Formula  System  Functional  Remark  Lowest unoccupied level of the slab (after the step, with any gaseous product gone, relative to vacuum) [eV]
H:Si(100)-2×1 with both atoms of every dimer singly terminated  reaction Si-H* + Ge2H6 → Si-GeH3* + GeH4 (ligand exchange on a hydrogen-ended surface; GeH3 = germyl), 1.18 nm² surface cell  r2SCAN+rVV10  its k-points omit Γ, so the gap may be too wide  -3.74
otherwise H-covered Si(001)-2×1, with its top layer of Ge  reaction Ga(C2H5)2* → GaH(C2H5)* + C2H4(g) (β-hydride elimination; the group's β H atom goes to the Ga atom that bore the alkyl) at the two atoms of one dimer (Ge-Ga(C2H5)2 and Ge-H), 2.36 nm² surface cell  HSE06-D3(BJ)//r2SCAN+rVV10  its k-points omit Γ, so the gap may be too wide  -2.95
(110)-oriented germanium in which every top surface atom carries one H atom  etch step (*Ge)(*GeH)2Ge• + COF2(g) → (*Ge)(*GeH)2GeF + COF(g) (the dangling bond taking F from COF2), 1.36 nm² supercell  r2SCAN+rVV10  its k-points omit Γ, so the gap may be too wide  -3.05
SiO₂(101) (α-cristobalite, 4.9 single silanols/nm²)  reaction O-Zr(NEtMe)(OH)2* + H2O → O-Zr(OH)3* + HNEtMe (co-reactant's ligand exchange; following O-H* + Zr(NEtMe)4 → O-Zr(NEtMe)3* + HNEtMe and then O-Zr(NEtMe)3* + H2O → O-Zr(NEtMe)2(OH)* + HNEtMe and then O-Zr(NEtMe)2(OH)* + H2O → O-Zr(NEtMe)(OH)2* + HNEtMe; the grafted Zr is bonded to one O and one OH of the surface), 1.63 nm² surface cell  HSE06-D3(BJ)//r2SCAN+rVV10  -  -1.14
β-Si₃N₄(101̄0) with 4.5 × 10¹⁴ NH₂/cm² and 4.5 × 10¹⁴ NH/cm²  etch step (*N)2Si(OH)2 + H2O(g) + H2O(g) → (*N)Si(OH)3 + *NH + H2O(g) (H2O breaking the Si-N back bond, with a second H2O as the proton's relay; once the site has reacted with 1 H2O), 1.32 nm² supercell  HSE06-D3(BJ)//r2SCAN+rVV10  -  -0.88
AlN(10-10), with one NH2 on each top Al and one H on each top N  reaction N-AlCl2* + NH2 → N-AlCl(NH2)* + Cl (ligand's substitution by a radical; following N-H* + AlCl3 → N-AlCl2* + HCl; the grafted Al is bonded to one N and two NH2 of the surface), 0.93 nm² cell  HSE06-D3(BJ)//r2SCAN+rVV10  -  -1.57
hydroxylated monoclinic ZrO₂(001) (7.5 nm⁻² bridging OH)  etch step *Zr + *OH + HI(g) → *Zr-I + H2O(g) (HI turning OH into H2O), 1.07 nm² supercell  HSE06-D3(BJ)//r2SCAN+rVV10  -  -3.06